First-principles data

We ran DFT-r2SCAN on Ni substituting for Au at the unstable stacking fault for 1/6[11-2] slip on (111) in gold (Au) [Fm-3m] and found that its magnetic moment of the nickel atom on the lattice site closest to the fault is 0.39 μ_B and its magnetic moment of Ni far from the fault is 0.35 μ_B.